First-principles data

orthorhombic hafnia (HfO2) [Pca2_1], carbon replacing oxygen complexed with magnesium replacing hafnium, charge +1, spin 1/2, on the O site with 3 Hf at a mean 2.10 Å, about C1 symmetry, nucleus: Mg with 6 O at 1.96 to 2.34 Å and 1 C at 2.22 Å, part of the defect, 2.22 Å from the atom with the most spin
functional: DD-PBE0 on HSE06 geometries
remark: the electron may be partly the host's own; the isotropic part lacks core polarization
isotropic part of the ²⁵Mg hyperfine tensor: 0.32 MHz
b(²⁵Mg) = (A∥ − a)/2: -0.73 MHz

low-cristobalite SiO2 (101) facet terminated by single silanols at 4.9/nm², surface O atom (bonded to Si, and to Fe of the adsorbate; 0.4 Å below the adsorbate-free surface's top heavy atom) beside the adsorbed product of the step O-Fe(C5H5)* + H2S → O-Fe(SH)* + CpH (earlier: FeCp2 binds at O-H and loses Cp as CpH), surface coverage 0.61 nm⁻²
functional: r2SCAN ΔSCF on r2SCAN+rVV10 geometries
remark: its lab check passed, but had no case like this; the product may have lower forms
BE(O 1s) relative to E_vac of the surface prior to adsorption (single-line experimental calibration): 536.58 eV
O 1s chemical shift referenced to the substrate's own O 1s line: -1.40 eV
initial-state contribution to the O 1s core-level shift relative to the substrate peak: -0.77 eV
relaxation contribution to the O 1s chemical shift with respect to the substrate peak: -0.63 eV